Calculated properties

- YSeS (No. 1): r2SCAN theoretical energy band gap 2.01 eV
- (110)-oriented Ru2AgCu3 surface (No. 38), 4.4-Å-thick slab: LDA theoretical energy band gap 0.00 eV
- (010)-oriented Rb2PdO2 surface (No. 71), 9.2-Å-thick slab: GW (G0W0 from r2SCAN) theoretical energy band gap 1.39 eV
- (100)-oriented CdZn4S4Se surface (No. 119), 7.8-Å-thick slab: r2SCAN+D4 theoretical energy band gap 2.46 eV
- (010)-oriented Pb2HgO2Cl2 surface (No. 12), 5.8-Å-thick slab: HSE06 theoretical energy band gap 3.48 eV
- (010)-oriented Si2GeSn surface (No. 42), 19.4 Å layer with hydrogen surface passivation: HSE06 theoretical energy band gap 0.80 eV
- (010)-oriented Ti2Pd3 surface (No. 63), 4.7-Å-thick slab: HSE06 theoretical energy band gap 0.00 eV
- (100)-oriented TaAsTe surface (No. 71), 7.1-Å-thick slab: HSE06 theoretical energy band gap 0.00 eV